Computed values

Compound	Case	Theory	Remark	E(impurity at interface) − E(impurity in bulk Si) [eV]	E_seg (bulk C54-TiSi2 → interface) [eV]	Partition energy between C54-TiSi2 and Si (E in C54-TiSi2 minus E in Si) [eV]	n-type SBH modulation by the interfacial dopant, relative to the undoped contact [eV]
As in place of Si at the interface of C54-TiSi2(111) on Si(001)	1.12×10¹⁴ per cm²	hybrid DFT (HSE06)	an idealized interface; the same calculation in r2SCAN failed its lab check	-0.94	-0.32	-0.62	0.01